Computed values

Task: estimate the DFT (r2SCAN) result for SnZnCuTi (Pmmm).
Answer: calculated E_gap 0.00 eV

Q: What does vdW-DF3-opt1 give for CrSn2 (I4/mmm)?
A: The calculated E_gap is 0.00 eV.

Q: What does DD-RSH-CAM give for InScN2 (R-3m) (at 6 GPa)?
A: The calculated E_gap is 3.35 eV.

Q: What does hybrid DFT (HSE06) give for Al2GaInN4 (Amm2)?
A: The calculated E_gap is 2.91 eV.

Task: estimate the TPSS result for α-GeTe (R3m) (at 1.5 GPa).
Answer: calculated E_gap 0.44 eV
Measurements on GeTe (R3m) at ambient pressure find an optical gap of 0.5 eV.

Q: What does evGW0@r2SCAN give for Na2Li2Zn2SeS3 (Cm)?
A: The calculated E_gap is 3.40 eV.

Task: estimate the r2SCAN+SOC result for FrLuSe2 (R-3m) (+0.8% biaxial strain in the (10-10) plane).
Answer: calculated E_gap 1.99 eV

Task: estimate the PBEsol+DMFT result for B20 nickel monosilicide (uniaxial strain ε = -1.2% along [111]).
Answer: calculated E_gap 0.00 eV
In the lab, unstrained NiSi (Pnma) shows a band gap of 0 eV (metallic, no gap).

Q: What does DFT-PBEsol give for SnSrTe2 (Cm)?
A: The calculated E_gap is 0.57 eV.

Task: estimate the RS-DDH result for Sn2LaKO6 (Imm2) (keeping the KLaTi2O6 lattice).
Answer: calculated E_gap 5.45 eV

Task: estimate the GW (G₀W₀@r2SCAN) result for Rb2Li4PSb (Pmm2).
Answer: calculated E_gap 1.69 eV

Q: What does DFT (LDA) give for InAgAuSn (I-4m2)?
A: The calculated E_gap is 0.00 eV.

Task: estimate the DD-r2SCANH result for Ba2Mg2SeS3 (Pmm2).
Answer: calculated E_gap 3.78 eV

Q: What does hybrid DFT (HSE06) give for Mo9Ti2Ta (Immm)?
A: The calculated E_gap is 0.00 eV.

Task: estimate the DFT-PBEsol result for ScY2CdC (P4/mmm).
Answer: calculated E_gap 0.00 eV

Task: estimate the mBJ result for ZnHgCd2Se3S (Pmm2) (biaxially strained by -1.2% in the (001) plane).
Answer: calculated E_gap 1.39 eV